Simulation summary

Q: What does LC-ωPBE-D3(BJ)/SMD//B3LYP-D4 give for the solution-phase reaction HF + Si(OH)₂(OSiH₃)(CH₂CH₂CF₃) → SiH₃(OH) + SiF(OH)₂(CH₂CH₂CF₃) (solvent: water) (undissociated molecules at 1 mol/L in pure water, no explicit solvent) (remark: checked against only a few measurements; the continuum hydrates HF too weakly)?
A: The Gibbs energy of reaction at 25 °C is -27.0 kJ/mol.

Task: estimate the ωB97M-V/C-PCM//B3LYP-D4 result for the aqueous reaction H2SO4 + In(OH)2(OIn(OH)2(H2O))(H2O) → S(O)2(OH)(OIn(OH)2(H2O)) + In(OH)3(H2O) (undissociated molecules at 1 mol/L in pure water, no explicit solvent) (remark: checked against only a few measurements).
Answer: Gibbs energy of reaction at 25 °C -23.2 kJ/mol

Q: What does r²SCAN-D4/SMD//B3LYP-D4 give for the solution-phase reaction HF + SiH(GeH₃)(SiH₃)₂ → SiF(GeH₃)(SiH₃)₂ + H₂ (solvent: water) (undissociated molecules at 1 mol/L in pure water, no explicit solvent) (remark: checked against only a few measurements; the continuum hydrates HF too weakly)?
A: The Gibbs energy of reaction at 25 °C is -72.3 kJ/mol.

Q: What does DLPNO-CCSD(T)/CBS//B3LYP-D4 plus ωB97M-V/SMD solvation give for the aqueous reaction HF + In(OH)2(OIn(OH)2(H2O))(H2O) → InF(OH)2(H2O) + In(OH)3(H2O) (undissociated molecules at 1 mol/L in pure water, no explicit solvent) (remark: checked against only a few measurements; the continuum hydrates HF too weakly)?
A: The Gibbs energy of reaction at 25 °C is -9.9 kJ/mol.

Task: estimate the PBE0-D3(BJ)/SMD//B3LYP-D4 result for the aqueous reaction HF + Zn(OH)(OSn(OH)3)(H2O)2 → Sn(OH)4 + ZnF(OH)(H2O)2 (undissociated molecules at 1 mol/L in pure water, no explicit solvent) (remark: checked against only a few measurements; the continuum hydrates HF too weakly).
Answer: Gibbs energy of reaction at 25 °C -50.2 kJ/mol

Task: estimate the DLPNO-CCSD(T)/CBS//B3LYP-D4 plus ωB97M-V/SMD solvation result for the aqueous reaction H3PO4 + [BF2(OH)(OSiH3)]⁻ → [P(O)(OH)2(OBF2(OH))]⁻ + SiH3(OH) (undissociated molecules at 1 mol/L in pure water, no explicit solvent) (remark: checked against only a few measurements).
Answer: Gibbs energy of reaction at 25 °C -23.7 kJ/mol

Q: What does DLPNO-CCSD(T)/CBS//B3LYP-D4 plus ωB97M-V/SMD solvation give for the solution-phase reaction HF + SiH(OH)(SiH₃)(OSiH₃) → SiF(OH)(SiH₃)(OSiH₃) + H₂ (solvent: water) (undissociated molecules at 1 mol/L in pure water, no explicit solvent) (remark: checked against only a few measurements; the continuum hydrates HF too weakly)?
A: The Gibbs energy of reaction at 25 °C is -125.9 kJ/mol.

Task: estimate the LC-ωPBE-D3(BJ)/SMD//B3LYP-D4 result for the aqueous reaction H3PO4 + H12N4O2Si4 (SMILES O[Si]1(O)N[SiH2]N[SiH2]N[SiH2]N1) → Si(OH)2(OP(O)(OH)2)(NHSiH2NHSiH2NHSiH2NH2) (undissociated molecules at 1 mol/L in pure water, no explicit solvent) (remark: checked against only a few measurements).
Answer: Gibbs energy of reaction at 25 °C -57.5 kJ/mol

Task: estimate the PBE0-D3(BJ)/SMD//B3LYP-D4 result for the aqueous reaction HF + SiHF(OH)2 → SiF2(OH)2 + H2 (undissociated molecules at 1 mol/L in pure water, no explicit solvent) (remark: checked against only a few measurements; the continuum hydrates HF too weakly).
Answer: Gibbs energy of reaction at 25 °C -108.1 kJ/mol

Task: estimate the PBE0-D3(BJ)/SMD//B3LYP-D4 result for the solution-phase reaction H₂O + Al(OH)₂(SbH₂)(H₂O) → Al(OH)₃(H₂O) + SbH₃ (solvent: water) (undissociated molecules at 1 mol/L in pure water, no explicit solvent) (remark: checked against only a few measurements).
Answer: Gibbs energy of reaction at 25 °C -72.1 kJ/mol

Task: estimate the ωB97M-V/SMD//B3LYP-D4 result for the solution-phase reaction Br₂ + InCl₂(NH₂)(H₂O) → NH₂Br + InBrCl₂(H₂O) (solvent: water) (undissociated molecules at 1 mol/L in pure water, no explicit solvent) (remark: checked against only a few measurements).
Answer: Gibbs energy of reaction at 25 °C -5.5 kJ/mol and electronic energy of reaction -5.5 kJ/mol

Q: What does LC-ωPBE-D3(BJ)/SMD//B3LYP-D4 give for the solution-phase reaction HF + Si(OH)(NH₂)₃ → NH₃ + SiF(OH)(NH₂)₂ (solvent: water) (undissociated molecules at 1 mol/L in pure water, no explicit solvent) (remark: checked against only a few measurements; the continuum hydrates HF too weakly)?
A: The Gibbs energy of reaction at 25 °C is -90.5 kJ/mol.

Task: estimate the DLPNO-CCSD(T)/CBS//B3LYP-D4 plus ωB97M-V/SMD solvation result for the aqueous reaction H2O + H4O4Si2 (SMILES O[Si]1(O)O[SiH2]O1) → Si(OH)3(OSiH2OH) (undissociated molecules at 1 mol/L in pure water, no explicit solvent) (remark: checked against only a few measurements).
Answer: Gibbs energy of reaction at 25 °C -84.0 kJ/mol

Task: estimate the DLPNO-CCSD(T)/CBS//B3LYP-D4 plus ωB97M-V/SMD solvation result for the solution-phase process SiF₂(NH₂)(N(SiH₃)₂) + H₂O → SiF₂(OH)(NH₂) + SiH₃(NHSiH₃) (solvent: water) (undissociated molecules at 1 mol/L in pure water, no explicit solvent) (remark: checked against only a few measurements).
Answer: Gibbs energy of reaction at 25 °C -40.6 kJ/mol

Task: estimate the DLPNO-CCSD(T)/CBS//B3LYP-D4 plus ωB97M-V/SMD solvation result for the solution-phase reaction S(O)₂(OH)(OOH) + GeH₂(GeH₃)₂ → H₂SO₄ + GeH(OH)(GeH₃)₂ (solvent: water) (undissociated molecules at 1 mol/L in pure water, no explicit solvent) (remark: checked against only a few measurements).
Answer: Gibbs energy of reaction at 25 °C -380.6 kJ/mol

Q: What does ωB97M-V/SMD//B3LYP-D4 give for the solution-phase reaction CH₃C(O)OOH + SiH₂(OH)(SiH₂F) → CH₃COOH + SiH₂(OH)(OSiH₂F) (solvent: water) (undissociated molecules at 1 mol/L in pure water, no explicit solvent) (remark: checked against only a few measurements)?
A: The Gibbs energy of reaction at 25 °C is -574.0 kJ/mol and the electronic energy of reaction is -584.2 kJ/mol.